Computed values

| crystal | case | method | remark | binding energy (positive if bound) relative to 2 separate atoms of interstitial H 3.5 Å into the amorphous SiO2 (Fermi level at the VBM of 4H-SiC) [eV] | binding energy (positive if bound) relative to 2 separate atoms of interstitial H 3.5 Å into the amorphous SiO2 (Fermi level at mid-gap of 4H-SiC) [eV] | binding energy (positive if bound) relative to 2 separate atoms of interstitial H 3.5 Å into the amorphous SiO2 (Fermi level at the CBM of 4H-SiC) [eV] |
|---|---|---|---|---|---|---|
| O vacancy with added 2 H near the interface of nitrided SiO2 on the polar faces of 4H-SiC | 0.9 Å into the amorphous SiO2 from interface 1, the Si face, (0001), of 4H-SiC against nitrided SiO2 | r²SCAN | one site in one model; not checked against measurements | -1.85 | 0.29 | 2.21 |